Computed values

When AlCpI adsorbed on Al/Co-terminated CoAl(110) is calculated with rev-vdW-DF2, the shortest Al-Co distance (adsorbate Al, surface Co) is 2.42 Å, the nearest-neighbor distance from adsorbate Al to surface Al is 2.54 Å, the shortest C-Co distance (adsorbate C, surface Co) is 2.08 Å, the shortest C-Al distance (adsorbate C, surface Al) is 2.31 Å, the largest C-C bond length inside the adsorbate is 1.52 Å and the d(Al–C) in the adsorbate is 2.17 Å.